Computed values

Compound, Symmetry, Functional, Result
trigonal barium lanthanum zinc silicide (BaLaZn2Si2), P-3m1, r2SCAN meta-GGA, principal EFG component V_zz at the Ba site -7.85 ×10²¹ V/m²; asymmetry parameter η of the Ba EFG tensor 0.00; Ba NQCC (absolute value) 44.8 MHz; highest ν_NQR(Ba) 22.4 MHz; principal EFG component V_zz at the La site 2.08 ×10²¹ V/m²; asymmetry parameter η of the La EFG tensor 0.00
monoclinic Ba-Pd-Cu compound Ba2PdCu, P21/m, r2SCAN meta-GGA, color coordinate L* 72; CIE a* 3; CIE b* 1; chroma in the CIE L*a*b* colour space 3
monoclinic potassium uranium bromide (KUBr6), C2/m, r²SCAN+rVV10 shifted to the HSE06 gap, long-wavelength limit of the optical refractive index n_∞ 1.91; optical permittivity ε_opt 3.65; refractive index at a wavelength of 589 nm 2.00; optical birefringence (λ → ∞) 0.028; Δn(589 nm) 0.032; reciprocal dispersive power 11
triclinic C15H9NO4S, P-1, r²SCAN+rVV10, S NQCC (absolute value) 29.1 MHz; highest ν_NQR(S) 16.7 MHz
trigonal potassium plutonium vanadium chloride (KPuVCl6), P-31c, r²SCAN+U+rVV10, atomic volume 29.1 Å3/atom
Ce3InS6, P21212, r²SCAN shifted to the HSE06 gap, long-wavelength limit of the optical refractive index n_∞ 2.58; optical permittivity ε_opt 6.66; refractive index at a wavelength of 589 nm 2.70; optical birefringence (λ → ∞) 0.038; Δn(589 nm) 0.174; photon energy at which the direct absorption coefficient reaches 1 μm⁻¹ 1.80 eV
Y2Zn3Ga2, C2/m, r2SCAN meta-GGA, bulk modulus K 81 GPa
orthorhombic potassium barium uranium oxide (KBa2UO5), Immm, r²SCAN+U, electron effective mass m_n* (density of states) 4.2 m₀; effective density of states at the conduction band edge at 300 K 2.2e+20 cm⁻³; gap to the next-higher conduction band in the same spin channel 0.03 eV; hole DOS mass m_dh 30 m₀; N_v at 300 K 4e+21 cm⁻³; separation of the two highest valence bands in the VBM spin channel 1.08 eV
monoclinic Ca-Mg-Pd compound Ca2MgPd2, C2/c, r2SCAN meta-GGA, elastic tensor component C44 22.3 GPa; elastic tensor component C55 24.3 GPa; elastic tensor component C66 26.8 GPa; elastic tensor component C15 -7.5 GPa; elastic tensor component C25 -0.2 GPa; elastic tensor component C35 0.0 GPa
monoclinic Ag-Au-Zn compound Ag2AuZn6, C2/c, r2SCAN meta-GGA, Ag 4d projected DOS at the Fermi level (states/eV per Ag atom) 0.040; Au 5d projected DOS at the Fermi level (states/eV per Au atom) 0.060; Zn 3d projected DOS at the Fermi level (states/eV per Zn atom) 0.006
monoclinic SmDyNBrCl2, C2/m, r²SCAN+rVV10, average Bader volume per Sm atom 17.4 Å³; average Bader volume per Dy atom 15.0 Å³; average Bader volume per N atom 17.1 Å³; average Bader volume per Br atom 36.7 Å³; average Bader volume per Cl atom 27.2 Å³
parkerite-type Pd3Bi2Se2, -, r2SCAN meta-GGA, formation energy -0.38 eV/atom